Simulation summary

formula & system & method & remark & result \\
\hline
1L MoS$_2$, adsorbed oxygen at an areal density of 8.6 atoms/nm² & reaction O(g) → O(surface), cell area 1.40 nm² & r2SCAN+rVV10 & not checked against measurements; a rebuilt layer, which a real surface needn't reach & mean reaction energy between zero coverage and this coverage -4.03 eV \\
Cl-substituted anatase TiO$_2$(101), with 0.9 O/nm² of the initially bare surface replaced by 2 Cl per O & reaction O(surface) + Cl2(g) → 2 Cl(surface) + 1/2 O2(g), cell area 1.16 nm² & rev-vdW-DF2//r2SCAN+rVV10 & not checked against measurements & mean reaction energy between zero coverage and this coverage -0.15 eV \\
rearranged form of amorphous Al2O3 with OH, after replacing 5.4 OH per nm² by Cl & reaction OH(surface) + HCl(g) → Cl(surface) + H2O(g), 1.11 nm² cell & RPBE//r2SCAN+rVV10 & not checked against measurements; a rebuilt layer, which a real surface needn't reach; one patch of a glass that a learned potential made & mean reaction energy between zero coverage and this coverage -0.05 eV; average reaction energy from 3.6 per nm² to this coverage 0.09 eV \\
reorganized amorphous SiO$_2$ surface with fluorine after HF adsorption to a coverage of 0.7 nm⁻² & reaction HF(g) → HF(surface, split or whole), cell area 1.45 nm² & HSE06//r2SCAN+rVV10 & not checked against measurements; a rebuilt layer, which a real surface needn't reach; one patch of a glass that a learned potential made & mean reaction energy between zero coverage and this coverage -0.95 eV \\
hydroxylated β-Ga$_2$O$_3$(010) (initially 5.8 terminal and 5.8 bridging OH/nm²) with 11.6 OH/nm² replaced by Cl & reaction OH(surface) + 1/2 Cl2(g) → Cl(surface) + 1/2 O2(g) + 1/2 H2(g), cell area 1.37 nm² & HSE06//r2SCAN+rVV10 & not checked against measurements; a rebuilt layer, which a real surface needn't reach & mean reaction energy between zero coverage and this coverage 1.61 eV \\
rearranged OH-terminated amorphous InGaZnO$_4$ with 3.4 OH/nm² replaced by F & reaction OH(surface) + HF(g) → F(surface) + H2O(g), cell area 1.16 nm² & RPBE//r2SCAN+rVV10 & not checked against measurements; one patch of a glass that a learned potential made & mean reaction energy between zero coverage and this coverage -0.34 eV; average reaction energy from 1.7 per nm² to this coverage -0.16 eV \\
reorganized amorphous HfO$_2$ surface with fluorine after HF adsorption to a coverage of 0.8 nm⁻² & reaction HF(g) → HF(surface, split or whole), cell area 1.20 nm² & rev-vdW-DF2//r2SCAN+rVV10 & not checked against measurements; one patch of a glass that a learned potential made & mean reaction energy between zero coverage and this coverage -1.10 eV \\
Al(100) slab, initially bare, with O surface coverage of 6.3 atoms per square nanometre & reaction O(g) → O(surface), cell area 1.27 nm² & rev-vdW-DF2//r2SCAN+rVV10 & r2SCAN+rVV10 missed its lab check; a rebuilt layer, which a real surface needn't reach & mean reaction energy between zero coverage and this coverage -7.80 eV \\
restructured, hydroxylated h-La$_2$O$_3$(0001) surface bearing OH, after uptake of 0.8 HF molecules per nm² & reaction HF(g) → HF(surface, split or whole), cell area 1.20 nm² & RPBE//r2SCAN+rVV10 & not checked against measurements; a rebuilt layer, which a real surface needn't reach & mean reaction energy between zero coverage and this coverage -1.40 eV \\
Si$_{0.5}$Ge$_{0.5}$(100)-(2×1) bearing one H on each dimer atom, following adsorption of 4.9 HF per square nanometre & reaction HF(g) → HF(surface, split or whole), cell area 1.23 nm² & r2SCAN+rVV10 & this method missed its lab check on metals; a rebuilt layer, which a real surface needn't reach; one random arrangement of the alloy & mean reaction energy between zero coverage and this coverage -1.27 eV; average reaction energy from 3.3 per nm² to this coverage -1.16 eV \\
initially bare wurtzite ZnO(10$\bar{1}$0) with 4.5 × 10¹⁴ O cm⁻² each replaced by 2 F & reaction O(surface) + 2 HF(g) → 2 F(surface) + H2O(g), cell area 1.34 nm² & rev-vdW-DF2//r2SCAN+rVV10 & not checked against measurements & mean reaction energy between zero coverage and this coverage -1.34 eV; average reaction energy from 3.0 per nm² to this coverage -1.10 eV \\
initially clean AlN(10$\bar{1}$0) with 2.2 nm⁻² of N replaced, each by 3 F & reaction N(surface) + 3/2 F2(g) → 3 F(surface) + 1/2 N2(g), cell area 0.93 nm² & r2SCAN+rVV10 & not checked against measurements & mean reaction energy between zero coverage and this coverage -14.09 eV \\
initially bare Ag(100), after adsorbing 9.0 Cl per nm² & reaction HCl(g) → Cl(surface) + 1/2 H2(g), 1.33 nm² cell & RPBE//r2SCAN+rVV10 & r2SCAN+rVV10 missed its lab check; a rebuilt layer, which a real surface needn't reach & mean reaction energy between zero coverage and this coverage -0.14 eV \\
4H-SiC(0001), with one H on each top Si atom, after replacing 3.1 H per nm² by F & reaction H(surface) + 1/2 F2(g) → F(surface) + 1/2 H2(g), cell area 0.98 nm² & r2SCAN+rVV10 & this method missed its lab check on metals; on the hexagonally stacked one of this polytype's two terraces & mean reaction energy between zero coverage and this coverage -4.21 eV \\
rearranged NH$_2$/NH-terminated amorphous Si$_3$N$_4$ after replacement of 2.6 NH$_2$/nm² with Cl & reaction NH2(surface) + 1/2 Cl2(g) → Cl(surface) + 1/2 N2(g) + H2(g), cell area 1.16 nm² & HSE06//r2SCAN+rVV10 & not checked against measurements; its edge-sharing tetrahedra may be unusually reactive; one patch of a glass that a learned potential made & mean reaction energy between zero coverage and this coverage -0.29 eV \\
Cu(110) slab, initially bare, with I surface coverage of 2.8 atoms per square nanometre & reaction HI(g) → I(surface) + 1/2 H2(g), cell area 0.72 nm² & RPBE//r2SCAN+rVV10 & r2SCAN+rVV10 missed its lab check & mean reaction energy between zero coverage and this coverage -1.40 eV \\
Pt(111) slab, initially bare, with Br surface coverage of 11.2 atoms per square nanometre & reaction HBr(g) → Br(surface) + 1/2 H2(g), cell area 0.80 nm² & r2SCAN+rVV10 & this method missed its lab check; a rebuilt layer, which a real surface needn't reach; r2SCAN+rVV10's magnetism here may be an artefact & mean reaction energy between zero coverage and this coverage -0.68 eV \\
initially bare bixbyite In2O3(111), after adsorbing 2.3 H per nm² & reaction H(g) → H(surface), 1.78 nm² cell & r2SCAN+rVV10 & not checked against measurements; electrons probably enter the slab's conduction band, so it's sensitive to the cell and method & mean reaction energy between zero coverage and this coverage -2.93 eV \\
Br-adsorbed TiN(100) (θ = 2.8 Br/nm², initially adsorbate-free surface) & reaction Br(g) → Br(surface), cell area 0.71 nm² & rev-vdW-DF2//r2SCAN+rVV10 & not checked against measurements & mean reaction energy between zero coverage and this coverage -3.32 eV \\
initially bare Ir(111), after adsorbing 15.7 F per nm² & reaction 1/2 F2(g) → F(surface), 0.76 nm² cell & rev-vdW-DF2//r2SCAN+rVV10 & r2SCAN+rVV10 missed its lab check & mean reaction energy between zero coverage and this coverage -2.40 eV; average reaction energy from 11.8 per nm² to this coverage -2.41 eV \\
Mo(110) slab, initially bare, with N surface coverage of 1.2 atoms per square nanometre & reaction N(g) → N(surface), cell area 0.84 nm² & RPBE//r2SCAN+rVV10 & r2SCAN+rVV10 missed its lab check & mean reaction energy between zero coverage and this coverage -6.36 eV \\
initially bare CoSi2(111), ending in a Si-Co-Si trilayer, after adsorbing 3.6 H per nm² & reaction H(g) → H(surface), cell area 1.10 nm² & RPBE//r2SCAN+rVV10 & not checked against measurements & mean reaction energy between zero coverage and this coverage -2.69 eV \\
silicon (100)-(2×1) with a single hydrogen on each dimer atom, after 0.8 H per nm² are replaced by chlorine & reaction H(surface) + 1/2 Cl2(g) → Cl(surface) + 1/2 H2(g), cell area 1.18 nm² & HSE06//r2SCAN+rVV10 & r2SCAN+rVV10 missed its lab check on metals & mean reaction energy between zero coverage and this coverage -1.64 eV \\
initially clean Ge(100)-p(2×2) with buckled dimers after adsorption of 1.6 O atoms per nm² & reaction H2O(g) → O(surface) + H2(g), cell area 1.28 nm² & r2SCAN+rVV10 & this method missed its lab check on metals; a rebuilt layer, which a real surface needn't reach & mean reaction energy between zero coverage and this coverage -0.10 eV \\
Ru(0001) slab, initially bare, with F surface coverage of 15.9 atoms per square nanometre & reaction HF(g) → F(surface) + 1/2 H2(g), cell area 0.76 nm² & rev-vdW-DF2//r2SCAN+rVV10 & r2SCAN+rVV10 missed its lab check & mean reaction energy between zero coverage and this coverage 0.05 eV \\
initially bare Pd(110), after adsorbing 4.7 Cl per nm² & reaction 1/2 Cl2(g) → Cl(surface), 0.86 nm² cell & rev-vdW-DF2//r2SCAN+rVV10 & r2SCAN+rVV10 missed its lab check; its electronic state is in doubt; r2SCAN+rVV10's magnetism here may be an artefact & mean reaction energy between zero coverage and this coverage -1.92 eV; average reaction energy from 2.3 per nm² to this coverage -1.89 eV \\
H-adsorbed InP(110) (θ = 4.1 H/nm², initially adsorbate-free surface) & reaction H(g) → H(surface), cell area 1.47 nm² & r2SCAN+rVV10 & this method missed its lab check on metals & mean reaction energy between zero coverage and this coverage -2.55 eV \\